We ran MACE-MPA-0 (machine-learned potential) on Cu₂TeSe (P3m1) and found that its volume is 22.3 Å³/atom.
We ran SCAN on cubic perovskite ZrPbO₃ and found that its Poisson's ratio (Voigt–Reuss–Hill average) is 0.289, its speed of sound (longitudinal, polycrystalline) is 5.982 km/s, its polycrystalline transverse sound velocity is 3.259 km/s and its θ_D from the mean sound velocity is 446.2 K.
We ran PBE0@PBE on YSeH (P6̄m2) (+1.5% biaxial strain in the (0001) plane, other dimensions held) and found that its calculated direct gap E_g,dir is 3.458 eV.
When titanium platinum selenide (Ti₂Pt₃Se₁₀) (P3̄m1) (-1.2% biaxial strain in the (0001) plane) is calculated with optB88-vdW, the density of states within about 0.4 eV of the Fermi energy is 0.290 states/eV per atom.
We ran PBE on gallium aluminum selenide (Ga₃AlSe₆) (R3) (remark: doubtful: it includes the strain energy of another functional's geometry) and found that its formation energy per atom is -0.48 eV per atom.
When Ge₂Bi₂Te₅ (R3m) (+2.25% biaxial strain in the (0001) plane, other dimensions held) is calculated with rev-vdW-DF2 (remark: doubtful: the gap is so narrow that the bands may be inverted), the electron effective mass m* is 1.19 m_e.
We ran PBE on Au₃Ag₂Sn intermetallic (C2/m) (-1% biaxial strain in the (001) plane) and found that its calculated band gap is 0.00 eV.
When CdAl (Fd-3m) is calculated with LDA (remark: doubtful), the density of states within about 0.2 eV of the Fermi energy is 0.346 states/eV per atom.
When 1T-PtSe₂ is calculated with PBE+D3(BJ), the density of states within about 0.2 eV of the Fermi energy is 0.245 states/eV per atom, the G_Hill is 43.76 GPa, the polycrystalline Young's modulus (Hill) is 108.7 GPa, the elastic tensor component C11 is 192.4 GPa, the elastic tensor component C12 is 61.76 GPa and the elastic tensor component C13 is 42.91 GPa.
We ran RPBE on a free-standing 2D crystal of gold aluminum selenide (AuAlSe₂) (+0.75% biaxial strain in its plane) and found that its E_strain is 0.629 meV per atom and its mean normal membrane stress (tension positive) is 0.322 N/m.
When titanium vanadium silicide (TiVSi₄) (F222) (-1.2% biaxial strain in the (100) plane) is calculated with revPBE, the density of states within about 0.2 eV of the Fermi energy is 0.315 states/eV per atom.
When Cd3ZnS2Se2 (Pm) is calculated with PET-MAD-S 1.6 (machine-learned potential), the volume is 25.4 Å³/atom.
We ran PBEsol on SnSi₅Ge₅C (Pm) and found that its a-axis lattice constant is 6.659 Å, its cell parameter along the b axis is 3.821 Å, its c-axis length is 9.525 Å, its volumetric mass density is 4.346 g/cm3, its nearest-neighbor distance averaged over all atoms is 2.258 Å and its β (conventional cell) is 90.18 deg.
When scandium indium gallium nitride (ScInGaN₃) (Imm2) is calculated with optB88-vdW, the incompressibility is 135 GPa.
When Mg₂BVO₆ (R3) (-3% uniaxial strain along [11-20]) is calculated with PBEsol, the mean strain normal to the load axis is 0.810 %.
When CuAu-I ordered InGaAs2 (P-4m2) is calculated with PBE0, the calculated band gap is 0.00 eV. Experiment gives Ga0.5In0.5As (alloy, F-43m) a band gap of 0.81 eV.